* near-interface Ge vacancy in SiO2/Si0.5Ge0.5(001) (Si0.5Ge0.5 pseudomorphic to Si), 9.1 Å into Si0.5Ge0.5 from interface 2, local environment 2 Ge + 2 Si: HSE06 (remark: one site in one model; one charge is only metastable; a nearby site is lower; a lower state of another sort isn't counted; not converged with the cell's size; this method missed its lab check; includes rebonding) defect level above the Si0.5Ge0.5 VBM for a change of charge from -2 to -3 with atoms frozen in the initial-state geometry 1.31 eV, E_relax after vertical transition (-2 → -3) 0.30 eV, defect level above the Si0.5Ge0.5 VBM for a change of charge from -3 to -2 with atoms frozen in the initial-state geometry 0.88 eV, E_relax after vertical transition (-3 → -2) 0.12 eV, ΔQ between the relaxed geometries of charge states -2 and -3 8.7 amu^½ Å
* near-interface Ge vacancy in a pseudomorphic Si0.5Ge0.5/Si(001) heterostructure, 7.7 Å into Si0.5Ge0.5 from interface 1, local environment 3 Ge + 1 Si: HSE06 (remark: one site in one model; a nearby site is lower; a lower state of another sort isn't counted; this method missed its lab check) defect level above the Si0.5Ge0.5 VBM for a change of charge from 0 to -1 with atoms frozen in the initial-state geometry 0.44 eV, E_relax after vertical transition (0 → -1) 0.15 eV, defect level above the Si0.5Ge0.5 VBM for a change of charge from -1 to 0 with atoms frozen in the initial-state geometry 0.15 eV, E_relax after vertical transition (-1 → 0) 0.14 eV, ΔQ between the relaxed geometries of charge states 0 and -1 3.0 amu^½ Å